At the PBEsol level, Ru2NiAl [Fm-3m, #225] shows a DOS near EF (about ±0.4 eV) of 1.061 states/eV per atom. At the PBEsol level, Ti8CoIr [P21/m] (2 + 2 superlattice) shows a cell volume per atom of 15.1 Å³/atom.